Compound, Space group, Case, Method, Remark, "Bulk resistivity × MFP, c direction [10⁻¹⁶ Ω m²]"
La1 Se1 Te1 Y1, R3m, -, DFT (r2SCAN), doubtful, 84.56
Cu1 Zn2 Zr3, P4mm, -, DFT (PBEsol), -, 19.98
Al1 Ni1 Sc1, P6_3/mmc, -, DFT (r2SCAN), -, 8.129
Ca1 Ir2 Si2 Sr1, P4mm, -, DFT (r2SCAN), -, 13.88
Ag1 Cu2, P6_3/mmc, -, DFT (PBEsol), -, 8.325
La1 Pt1 Sb1, P6_3mc, -, DFT (r2SCAN), -, 116.6
Ag1 Al1 Ga2 La1, I-4m2, -, DFT (r2SCAN), -, 27.04
BaAl2Si2, I4/mmm, -, DFT (PBEsol), -, 19.67
Al1 Au2 Ba1 Ca1, I-4m2, in the BaCaMgAu2 lattice, DFT (r2SCAN), -, 30.27
Ir1 Pt1 Si1, P4/nmm, in the PtNiSi lattice, DFT (PBEsol), -, 12.81
Cu1 Pt5, P4/mmm, in the Au5Cu lattice, DFT (PBEsol), -, 10.58
Cu2 La1 P2 Sr1, P-3m1, in the SrLaPt2P2 lattice, DFT (r2SCAN), -, 204.7